OH-terminated α-cristobalite SiO2(101) with 4.9 single Si-OH groups per nm², band of the antisymmetric Hf-Cl stretch of Cl bonded to Hf (one mode per cell) at the reacting site after the step Ta-O-H* + HfCl4 → Ta-O-HfCl3* + HCl (earlier: TaCl5 binds at O-H and loses Cl as HCl, then H2O replaces the grafted group's Cl with OH, releasing HCl (four times)), 1.6 nm² cell by rev-vdW-DF2 (remark: the product may have lower forms) → mean length of the stretching bonds 2.390 Å
monoclinic HfO2 (P21/c), Ca on Hf's site next to interstitial Li, in its lowest form at each charge by HSE06 (remark: not checked against measurements) → relaxation volume (charge -1, Fermi level at the valence band top) 9.0 Å³, relaxation volume (charge -1, Fermi level at the conduction band bottom) 8.9 Å³, slope of the formation energy with tensile biaxial strain in the (001) plane (charge -1, Fermi level at the valence band top) -191 meV/%, slope of the formation energy with tensile strain under uniaxial stress along [100] (charge -1, Fermi level at the valence band top) -120 meV/%
Ti lattice diffusion in face-centred cubic Al by r2SCAN (remark: this method missed its lab check) → migration barrier of the pair of substitutional Ti and a vacancy on Al sites 1.68 eV
Cl diffusion along the Σ9 (221)[1-10] symmetric tilt grain boundary in fcc Rh by r2SCAN (remark: this method missed its lab check) → segregation energy from its most stable site in bulk Rh (negative if bound) -1.22 eV
theta-aluminium oxide, vacancy–H complex (Vac(Al)–H(i)), charge +1, spin 3/2, on the Al site with 4 O at a mean 1.77 Å, about Cs symmetry, nucleus: O with 3 Al at 1.80 to 1.94 Å, 4.76 Å from the atom with the most spin, mean of 2 alike by DD-PBE0 on HSE06 geometries → isotropic ¹⁷O hyperfine coupling a -15.9 MHz, axial ¹⁷O hyperfine coupling b (A∥ = a + 2b) -26.7 MHz, quadrupole coupling eQVzz/h of ¹⁷O -6.87 MHz, net spin on the atom (in its Voronoi cell) 0.482 electrons
the reaction AlH3(N(CH3)3)* → AlH3* + N(CH3)3* on Al/Ni-terminated NiAl(110) precovered with 1.2 iPr-dad per nm², 1.64 nm² cell, iPr-dad: 1,4-diisopropyl-1,4-diazabutadiene by harmonic transition-state theory on r²SCAN+rVV10//rev-vdW-DF2 (remark: the same calculation in rev-vdW-DF2 missed its lab check on clean surfaces' barriers; the barrier may be too high, as the path starts above the reactants' lowest state; may be too fast, as any rise to the separated fragments isn't counted) → log10 of the forward rate constant in s⁻¹ (200 °C) 4.4, log10 of the forward rate constant in s⁻¹ (300 °C) 6.1, log10 of the forward rate constant in s⁻¹ (400 °C) 7.4, log10 of the reaction probability per collision from the gas (300 °C, if the layer doesn't block it) 0.0
Ru(0001)-(2×2) with 0.25 ML of O in hcp sites, O atom (bonded to C and Si) of intact adsorbed (3-aminopropyl)triethoxysilane, coverage 0.57 per nm² by r²SCAN+rVV10 → bond length O-C 1.44 Å, bond length O-Si 1.63 Å, height above the adsorbate-free surface's top heavy atom 3.6 Å
clean InP(110) surface, Cl atom (in Cl3Si; bonded to Si; Cl-Si 2.06 Å; one of 2 alike) of the adsorbed product of the step Si2Cl6 → SiCl3* + SiCl3* (SiCl3 = trichlorosilyl), coverage 0.68 per nm² by r²SCAN+rVV10 (remark: the product may have lower forms) → height above the adsorbate-free surface's top heavy atom 3.5 Å